DFT results

Calculations on melilite-type Ba₂MgGe₂O₇ with r²SCAN yield a ΔHf of -2.60 eV per atom.

Calculations on MnRhP (P4/nmm) with r²SCAN+rVV10 yield a ΔHf of -0.64 eV per atom.

With r²SCAN, we obtain for Sc3Ni3In4 (Im-3m) a ΔHf of -0.35 eV per atom.

With r²SCAN+rVV10, we obtain for PtTh₂Cl₂ (R3̄m) a ΔHf of -1.77 eV per atom.

With r²SCAN+rVV10, we obtain for K₂PtBr₅ (Cmcm) a ΔHf of -1.16 eV per atom.

With GGA-PBE, we obtain for ThPb (Fm-3m) a ΔHf of -0.26 eV per atom.

Calculations on Zr3Ti2Sb3S (P63/mcm) with r²SCAN yield a ΔHf of -0.96 eV per atom.

With r²SCAN, we obtain for Sr2Ir2GeAs (P21) a ΔHf of -0.78 eV per atom.

Calculations on Na2Lu2FeO5 (P1) with r²SCAN+U yield a ΔHf of -2.78 eV per atom.

Calculations on Ca₂Ag₂In (P4/mbm) with r²SCAN yield a ΔHf of -0.38 eV per atom.

With GGA-PBE, we obtain for BaMgTe₂ (Pnma) a ΔHf of -1.31 eV per atom.

Calculations on Cr₄O₅(OH)₃ (Pm) with r²SCAN+U yield a ΔHf of -1.94 eV per atom.